Computed values

According to PBE+D3(BJ), rock-salt RbBr (Fm-3m) (-1% biaxial strain in the (001) plane) has a mean electron effective mass of 0.37 electron masses.
At the PBE level, Al3In2N3Sb2 (No. 8) shows a computed band gap of 0.00 eV.